- a-Si3N4 with 4.3 NH2/nm² and 4.3 NH/nm², reaction [CH3O3S]* + HfCl4 → Cl* + [CH3O3S]HfCl3 at a full inhibitor layer of methanesulfonic acid (bound by MeSO3H + NH2* → CH3SO3* + NH3; 3.4 per nm²), 1.16 nm² supercell: r²SCAN+rVV10 (remark: not checked against measurements; from a constrained structure, not a true saddle; its edge-sharing tetrahedra may be unusually reactive; one patch of a glass that a learned potential made; the slab has a lower form) transition-state energy (relative to the separated reactants) 0.56 eV, activation barrier (from the adsorbed state) 1.97 eV
- glassy LaAlO3, reaction La-O + NH3 → La-NH2 + H-O of one molecule with one La-O bond, one representative scissile bond (2.33 Å), attacked La centre bound to 7 O, leaving-group O bound to 1 Al and 2 La at 98° and 131° to the scissile bond: r²SCAN on r²SCAN+rVV10 geometries (remark: barely checked against measurements; a learned potential made the glass; other bonds change too; probably about 0.2 eV too low, to judge by coupled cluster on molecules; the search is unsure in glasses with a metal) transition-state energy (relative to the free gas and the empty glass) 2.02 eV, activation barrier (from the molecule's lowest state beside the bond) 0.24 eV
- amorphous SiO2 surface with an OH density of 4.1 nm⁻², reaction O-[C4H12NSi]* + HfCp2Cl2 → O-Hf(C5H5)2Cl* + [C4H12NSi]Cl (HfCp2Cl2 = dichlorobis(cyclopentadienyl)hafnium) at a full inhibitor layer of bis(dimethylamino)dimethylsilane (bound by SiMe2(NMe2)2 + H* → SiC4H12N* + C2H7N; 2.1 per nm²), 1.45 nm² supercell: ωB97M-V//r²SCAN+rVV10 (remark: not checked against measurements; a higher saddle may lie on the way; one patch of a glass that a learned potential made; the slab has a lower form) transition-state energy (relative to the separated reactants) 2.08 eV, activation barrier (from the adsorbed state) 3.07 eV
- amorphous Ta2O5 surface with an OH density of 4.7 nm⁻², reaction O-[C3H9Si]* + Hf(NMe2)4 → O-Hf(NMe2)3* + [C3H9Si]NMe2 (Hf(NMe2)4 = tetrakis(dimethylamido)hafnium) at a full inhibitor layer of (dimethylamino)trimethylsilane (bound by SiMe3(NMe2) + H* → SiC3H9* + C2H7N; 3.9 per nm²), 1.27 nm² supercell: r²SCAN+rVV10 (remark: not checked against measurements; from a constrained structure, not a true saddle; one patch of a glass that a learned potential made; the slab has a lower form) transition-state energy (relative to the separated reactants) 2.40 eV, activation barrier (from the adsorbed state) 3.09 eV